DFT results

When Li2CuSiP (No. 38) is calculated with DFT-PBE, the formation energy is -0.2 eV/atom.

When Zn4SbPBr2 (No. 82) is calculated with DFT-r2SCAN, the formation energy is -0.5 eV/atom.

We ran r2SCAN+rVV10 on TiSnTe (No. 129) and found that its formation energy is -0.5 eV/atom.

We ran r2SCAN+rVV10 on Li4CaSn4Te7 (P21/m) and found that its formation energy is -0.8 eV/atom.

When Cs3Na2TaO5 (P-1) is calculated with DFT-r2SCAN, the formation energy is -2.1 eV/atom.

We ran DFT-HSE06 on Li2GeO3 (Cmc21) and found that its formation energy is -2.0 eV/atom.

When titanium monoxide (No. 221) is calculated with DFT-r2SCAN, the formation energy is -2.7 eV/atom. Experimentally, TiO (honquiite, Fm-3m) has a formation enthalpy of -542 kJ/mol (298.15 K).

We ran optB86b-vdW on Ta3H2S6 (No. 63) and found that its formation energy is -1.0 eV/atom.